Relaxed structures from a DFT study of Ru(acac)2 adsorbed on Al-terminated RuAl(100) precovered with 13.6 O per nm²

They can include metastable forms and reference structures, such as a clean host or a free molecule. Learned potentials proposed many of the starting structures, and made any amorphous part.

A slab (Al72O22Ru54), relaxed in rev-vdW-DF2 with the first 72 atoms held:
148
Lattice="12.6974 0 0 0 12.6974 0 0 0 30" pbc="T T F"
Al 0 0 6
Al 4.233 0 6
Al 8.465 0 6
Al 2.116 2.116 6
Al 6.349 2.116 6
Al 10.581 2.116 6
Al 0 4.233 6
Al 4.233 4.233 6
Al 8.465 4.233 6
Al 2.116 6.349 6
Al 6.349 6.349 6
Al 10.581 6.349 6
Al 0 8.465 6
Al 4.233 8.465 6
Al 8.465 8.465 6
Al 2.116 10.581 6
Al 6.349 10.581 6
Al 10.581 10.581 6
Ru 2.116 0 7.496
Ru 6.349 0 7.496
Ru 10.581 0 7.496
Ru 0 2.116 7.496
Ru 4.233 2.116 7.496
Ru 8.465 2.116 7.496
Ru 2.116 4.233 7.496
Ru 6.349 4.233 7.496
Ru 10.581 4.233 7.496
Ru 0 6.349 7.496
Ru 4.233 6.349 7.496
Ru 8.465 6.349 7.496
Ru 2.116 8.465 7.496
Ru 6.349 8.465 7.496
Ru 10.581 8.465 7.496
Ru 0 10.581 7.496
Ru 4.233 10.581 7.496
Ru 8.465 10.581 7.496
Al 0 0 8.993
Al 4.233 0 8.993
Al 8.465 0 8.993
Al 2.116 2.116 8.993
Al 6.349 2.116 8.993
Al 10.581 2.116 8.993
Al 0 4.233 8.993
Al 4.233 4.233 8.993
Al 8.465 4.233 8.993
Al 2.116 6.349 8.993
Al 6.349 6.349 8.993
Al 10.581 6.349 8.993
Al 0 8.465 8.993
Al 4.233 8.465 8.993
Al 8.465 8.465 8.993
Al 2.116 10.581 8.993
Al 6.349 10.581 8.993
Al 10.581 10.581 8.993
Ru 2.116 0 10.489
Ru 6.349 0 10.489
Ru 10.581 0 10.489
Ru 0 2.116 10.489
Ru 4.233 2.116 10.489
Ru 8.465 2.116 10.489
Ru 2.116 4.233 10.489
Ru 6.349 4.233 10.489
Ru 10.581 4.233 10.489
Ru 0 6.349 10.489
Ru 4.233 6.349 10.489
Ru 8.465 6.349 10.489
Ru 2.116 8.465 10.489
Ru 6.349 8.465 10.489
Ru 10.581 8.465 10.489
Ru 0 10.581 10.489
Ru 4.233 10.581 10.489
Ru 8.465 10.581 10.489
Al 8.431 4.18 11.93
Al 6.248 6.388 11.934
Al 0.023 8.477 11.925
Al 2.108 10.541 11.927
Al 12.667 12.69 11.934
Al 4.295 0.008 12.02
Al 8.536 0.03 11.97
Al 2.128 2.122 11.978
Al 10.579 2.097 11.969
Al 6.397 2.17 12.003
Al 12.627 4.201 11.987
Al 4.235 4.282 11.973
Al 10.537 6.305 12.017
Al 2.149 6.375 11.951
Al 4.231 8.428 11.99
Al 8.457 8.474 11.981
Al 6.359 10.579 11.99
Al 10.573 10.638 11.969
Ru 0.011 6.356 13.349
Ru 10.627 8.492 13.33
Ru 2.095 12.63 13.324
Ru 6.496 0.02 13.413
Ru 0.032 2.054 13.429
Ru 4.272 2.188 13.38
Ru 10.466 4.148 13.417
Ru 2.054 4.28 13.386
Ru 8.264 6.259 13.411
Ru 2.095 8.464 13.424
Ru 6.357 8.46 13.444
Ru 4.214 10.549 13.375
Ru 0.001 10.584 13.402
Ru 10.615 0.071 13.487
Ru 4.204 6.304 13.513
Ru 8.49 10.609 13.45
Ru 8.445 2.169 13.567
Ru 6.42 4.419 13.575
Al 2.002 6.38 15.139
Al 12.669 8.374 15.058
Al 4.248 8.493 15.116
Al 10.639 10.411 15.062
Al 2.171 10.533 15.066
Al 0.15 12.577 15.084
O 9.5 3.27 15.246
Al 5.798 1.569 15.293
O 5.266 3.266 15.332
Al 3.548 3.724 15.324
Al 8.752 12.532 15.256
Al 3.114 0.885 15.441
O 7.465 1.038 15.359
Al 9.632 7.445 15.436
Al 11.034 2.308 15.474
Al 8.707 4.85 15.523
Al 11.659 5.295 15.48
Al 5.271 11.488 15.598
O 10.267 0.677 15.669
O 0.037 1.541 15.712
O 0.223 6.623 15.679
O 3.626 6.909 15.659
Al 7.003 6.9 15.657
O 5.963 8.377 15.685
O 10.969 8.668 15.666
O 1.544 8.963 15.657
O 3.908 10.247 15.67
O 12.181 11.047 15.663
O 1.911 12.24 15.694
Al 0.998 3.109 15.804
O 2.047 4.673 15.764
O 9.012 10.787 15.781
Al 7.482 9.643 15.927
O 4.694 0.418 16.18
O 10.13 5.884 16.182
O 2.614 2.38 16.252
O 12.076 3.771 16.285
O 7.261 5.336 16.388
O 8.285 8.104 16.373
O 6.556 10.939 16.576
